compound, space group, system, theory, remark, result
barium tantalum rhodium oxide BaTaRhO6, P312, "(11-20) face, 5.3 Å film", LDA, doubtful: it includes the strain energy of another functional's geometry, surface energy γ 0.95 J/m^2
CaAg2 intermetallic, Imma, "neutral vacancy on the Ca sublattice, 24-atom cell", r²SCAN, -, DOS near EF (about ±0.4 eV) 0.350 states/eV per atom
titanium iridium oxide Ti3IrO, Cmcm, "(110) face, 8.6 Å film", r²SCAN+rVV10, -, DOS near EF (about ±0.4 eV) 0.733 states/eV per atom
IrAl3 intermetallic, P4_2/mnm, "substitutional Pt impurity at the Ir site, 1 in 8", HSE06, -, theoretical energy separation between the highest filled and lowest empty states 0.000 eV